When HfCl4 adsorbed on a full inhibitor layer of 1,3-diisopropylimidazol-2-ylidene (bound by IiPr + H* → C9H17N2*; 0.7 per nm²) on amorphous SiO₂ surface bearing 4.1 OH groups per nm² (1.45 nm² supercell) is calculated with r2SCAN+rVV10 (remark: one patch of a glass that a learned potential made; the slab has a lower form), the closest approach of the molecule's Cl to any surface H atom is 1.97 Å, the closest approach of the molecule's Hf to any surface O atom is 1.99 Å, the height of the precursor's Hf relative to the undisturbed layer's topmost non-H atom is -0.8 Å and the net Bader charge of the adsorbed molecule is -0.14 e.
When the dissociation of adsorbed Mo(NH₂)F₃ into adsorbed Mo(NH)F₃ and H on Mo/N-terminated β-Mo₂N(001) is calculated with optB88-vdW//rev-vdW-DF2 (remark: this method puts whole depositions too far uphill), the ΔE_rxn (species adsorbed separately) is -0.11 eV.
When a surface O atom (bonded to 3 Hf, and to Hf of the adsorbate; 1.1 Å below the adsorbate-free surface's top heavy atom) beside the adsorbed product of the step O-Hf(C5H5)(NMe2)2* + O3 → O-Hf(C5H5)(NMe2)(NMeCH2-OOOH)* (earlier: HfCp(NMe2)3 binds at O-H and loses NMe2 as HNMe2) on hydroxylated monoclinic HfO2(-111), with 2.3 terminal OH and 2.3 bridging OH per nm² (coverage 0.76 per nm²) is calculated with r2SCAN+rVV10 (remark: the product may have lower forms), the distance from O to its nearest bonded Hf neighbour is 2.21 Å, the length of the longest oxygen–hafnium bond is 2.31 Å and the oxygen–hafnium bond distance to the adsorbate is 2.19 Å.
When self-trapped holes (a peroxide at charge +2) in amorphous Ga-Zn oxide (Ga:Zn = 5:1) (on atoms within a few Å of an O site at the top of the valence band, originally bonded to Zn at 1.89 Å, Ga at 1.90 Å, Zn at 1.95 Å) is calculated with DD-PBE0 (remark: a learned potential made the glass; not checked against measurements, and a related check on crystals missed; a single hole may be bound too weakly; one site in one model), the trap depth E_c − E_t (+/2+) is 2.68 eV, the trap depth E_c − E_t (0/+) is 3.47 eV, the trap level E_t − E_v (+/2+) is 1.97 eV and the trap level E_t − E_v (0/+) is 1.19 eV.
When the gas-phase dissociative ionization e⁻ + GaMe(OMe) → Ga(OMe) + CH3⁺ + 2 e⁻ is calculated with ωB97M-V//ωB97X-D3(BJ) (remark: not checked against measurements), the thermochemical threshold E_th(0 K) is 10.58 eV.
We ran PBE0-D3(BJ)//ωB97X-D3(BJ) on the reaction SnClBr₃(g) → SnClBr₂(g) + Br(g) (remark: not checked against measurements) and found that its D_0 is 2.93 eV.
When the reaction Ru(EtCp)2 → C14H17Ru* + H* (by C-H scission; Ru(EtCp)2 = bis(ethylcyclopentadienyl)ruthenium) at a full inhibitor layer of hexanethiol (bound by HexSH → C6H13S* + ½ H2; 5.7 per nm²) on bare Ru(0001) (1.57 nm² cell, gas at 10 Pa) is calculated with transition-state theory on rev-vdW-DF2//r2SCAN+rVV10 (remark: not checked against measurements; a structure isn't fully relaxed; from a constrained structure, not a true saddle; the final products' energy is unknown; the inhibitors move aside, over an unknown barrier; with estimated vibrations), the log₁₀ of the net reaction rate per surface site (s⁻¹) at 150 °C, side reactions ignored is -75.4, the log₁₀ of the net reaction rate per surface site (s⁻¹) at 250 °C, side reactions ignored is -61.3 and the log₁₀ of the net reaction rate per surface site (s⁻¹) at 350 °C, side reactions ignored is -51.7.
We ran BEEF-vdW on rescaled rev-vdW-DF2 geometries on a δ-Ni₂Si(100) slab with one atom of its terminating Ni plane replaced by P (lattice parameters b < a < c) (remark: the same calculation in rev-vdW-DF2 missed its lab check on pure metals; the clean slab may be magnetic; metastable, as the impurity lies lower away from the site) and found that its P-for-Ni substitutional energy with μ(P) = E(PH₃, gas) − (3/2)E(H₂, gas) and μ(Ni) = E(FM bulk Ni) per atom is -0.30 eV.